Computed values

Crystal, Symmetry, System, Theory, Total reaction energy per atom removed [eV]
bulk crystalline Ga2O3, C2/m, "etch reaction 1/2 Ga2O3(s) + 3 HCl(g) + DME(g) → GaCl3(DME)(g) + 1.5 H2O(g) (DME = 1,2-dimethoxyethane)", r2SCAN+rVV10, -1.07